Computed values

[DFT-r2SCAN] carbon in Fd3̄m, substitutional Co atom (Co_C), q = -2, 3 unpaired spins: onsite force constant Φ_ii of the cobalt atom along any direction = 39.5 eV/Å²